DFT results

PBE+D3(BJ) predicts that the (11-20) Sr2AgAuBi2 surface in P-6m2 (thickness t = 4.9 Å) (remark: doubtful: it includes the strain energy of another functional's geometry) has a surface energy per unit area of 0.81 J/m². DFT-PBEsol gives the (010) surface of Ag3O4 in P21/c (13.8 Å film) a surface energy per unit area of 1.06 J/m². DFT (LDA) predicts that the (100) In3GaTe4 surface in I-42m (thickness t = 4.1 Å) (remark: doubtful: it includes the strain energy of another functional's geometry) has a surface energy per unit area of 0.32 J/m². MACE-MPA-0 (machine-learned potential) predicts that the (010) Li2MnO2F surface in Cc (thickness t = 4.4 Å) has a surface energy per unit area of 1.12 J/m².